DFT results

Calculations on a (11-20)-oriented surface of ZnMn2C (space group R-3m) (film thickness 7.0 Å) with PBEsol yield a surface energy of 2.41 J/m2. Calculations on Pt2PdTa3 (space group P4/mmm) with LDA (VWN) yield a density of states within about 0.4 eV of the Fermi level of 0.635 states/eV per atom. Calculations on the point defect Sn_Si in Mn4V3Si (space group R-3m) (1-in-4 replacement) with PBEsol yield a density of states within about 0.4 eV of the Fermi level of 0.627 states/eV per atom, a spin polarisation near the Fermi level of -28.76 %, a net spin moment of the cell of 3.792 μB and a largest spin moment on one atom of 0.568 μB. Calculations on a neutral C interstitial in Au8CuSn2 (space group Immm) (33-atom cell) with HSE06 yield a density of states within about 0.4 eV of the Fermi level of 0.246 states/eV per atom. Calculations on Ge substituting for B (site 2 of 4) in B3P2As (space group Pmm2) (1 in 12) with rSCAN (remark: doubtful: it includes the strain energy of another functional's geometry) yield a substitution energy of 2.89 eV. With PET-OMAD-S (machine-learned potential), we obtain for a (100)-oriented surface of Rh2ScSi2 (space group I4/mmm) (film thickness 7.9 Å) a surface energy of 2.14 J/m2. Calculations on the neutral point defect Va_Ta in Co5Ta4Sb5 (space group I-4) (28-atom supercell) with PBEsol yield a net spin moment of the cell of 1 μB and a largest spin moment on one atom of 0.406 μB. With PBEsol+DMFT, we obtain for Mo2Br7Cl (space group Cm) a largest lasting moment of a d shell in the paramagnet of 0.783 μB, a largest instantaneous moment of a d shell of 1.871 μB and a mass enhancement of the quasiparticles of 1.631. With PBEsol, we obtain for WCoNi2 (space group I4/mmm) a calculated band gap of 0.00 eV. With r2SCAN, we obtain for Pt2FeTi (space group I4/mmm) a density of states within about 0.2 eV of the Fermi level of 0.509 states/eV per atom, a mean Fermi velocity of 4.697 10⁵ m/s, a spin polarisation near the Fermi level of -21.05 % and a largest spin moment on one atom of 3.048 μB. With PBEsol, we obtain for LiFeSnPbO6 (space group R3) a volume of 11.5 Å³/atom. Calculations on the point defect Cd_Ga (site 2 of 3) in Ga5InPAs5 (space group P2) (1-in-10 replacement) with r2SCAN+rVV10 (remark: doubtful) yield a net spin moment of the cell of 0.330 μB and a largest spin moment on one atom of 0.045 μB. Calculations on the neutral point defect Va_Si (site 1 of 5) in MoSi5C6 (space group P3m1) (48-atom supercell) with SCAN+rVV10 yield a density of states within about 0.4 eV of the Fermi level of 0.189 states/eV per atom. With r2SCAN, we obtain for the (11-20) surface of YHfN2 (space group R-3m) (9.8 Å film) a surface energy of 2.64 J/m2. Calculations on a (001)-oriented surface of MnTlCl3 (space group Pnma) (film thickness 21.7 Å) with HSE06 yield a net moment of 1.00 μB/atom. With PBEsol, we obtain for the neutral point defect Va_Cu (next to 3 Al, 6 Cu and 3 Pt) in AlCu3Pt (space group R3m) (35-atom supercell) a density of states within about 0.4 eV of the Fermi level of 0.399 states/eV per atom. Calculations on the point defect Te_P (6-fold site) in KP (space group P212121) (1-in-16 replacement) with PBEsol yield a net spin moment of the cell of 1 μB and a largest spin moment on one atom of 0.216 μB. Calculations on the neutral point defect Va_Ge in PtNb6Ge (space group Pm-3) (32-atom supercell) with HSE06 yield a density of states within about 0.4 eV of the Fermi level of 0.867 states/eV per atom. With LDA, we obtain for a (001)-oriented surface of AlCsSe2 (space group C2/c) (film thickness 22.2 Å) an electron affinity of 2.94 eV. With r2SCAN+SOC, we obtain for the point defect In_Sc (12-fold site) in Sc3AsTe (space group P21/m) (1-in-18 replacement) a density of states within about 0.4 eV of the Fermi level of 0.696 states/eV per atom. Calculations on a (001)-oriented surface of Pd2RhV2 (space group I4/mmm) (film thickness 9.4 Å) with vdW-DF-cx yield a work function of 4.41 eV. With r2SCAN, we obtain for the neutral point defect Va_Co (next to 5 Fe and 3 Ge) in Co3Fe2Ge (space group P-3m1) (36-atom supercell, referenced to the pure elements) (remark: doubtful) a defect formation energy of 1.04 eV. With SCAN+rVV10, we obtain for Ta substituting for W in WAl5 (space group P6322) (1 in 6) a density of states within about 0.4 eV of the Fermi level of 0.182 states/eV per atom. Calculations on the point defect Zn_Pd (site 1 of 4) in Pd9TaSb2 (space group P4/mmm) (5.56% Zn-doped) with r2SCAN+SOC yield a density of states within about 0.4 eV of the Fermi level of 0.567 states/eV per atom. With r2SCAN, we obtain for a (100)-oriented surface of Ga2Ti2Y (space group I4/mmm) (film thickness 4.0 Å) a work function of 3.79 eV. With r2SCAN, we obtain for Pb7Se6Te (space group C2/m) a hole mass (harmonic mean over directions) of 0.137 m_e. With r2SCAN, we obtain for the point defect Cd_Al (next to 5 Al, 8 Cu and 1 Zr) in Al5Cu7Zr (space group Cm) (1-in-10 replacement) a lattice constant a of 9.862 Å, a lattice constant b of 8.541 Å, a lattice constant c of 4.885 Å, a mean distance from the doped site to its 14 nearest neighbours of 2.832 Å and a change in volume per atom of 1.451 %. With HSE06, we obtain for Cl substituting for O (site 1 of 6) in CdHg2SeO6 (space group P-1) (1 in 24) a substitution energy of 1.84 eV. Calculations on the point defect Ag_Ni (site 2 of 2) in Ni4Co3 (space group I4/mmm) (25% Ag-doped) with LDA yield a density of states within about 0.4 eV of the Fermi level of 1.254 states/eV per atom, a spin polarisation near the Fermi level of -59.95 %, a net spin moment of the cell of 6.49 μB and a largest spin moment on one atom of 1.646 μB. With HSE06, we obtain for a (010)-oriented surface of ZnCsAs (space group C2/m) (film thickness 4.2 Å) an electron affinity of 2.52 eV. With r2SCAN, we obtain for Al2BaTe4 (space group P4/nbm) a calculated widest gap near the Fermi level of 2.031 eV and a calculated gap between filled and empty levels of 2.031 eV. With LDA, we obtain for the point defect Sb_Zn (site 3 of 7) in Zn7MgS7Te (space group P1) (1-in-14 replacement) (remark: doubtful: it includes the strain energy of another functional's geometry) a substitution energy of 2.73 eV.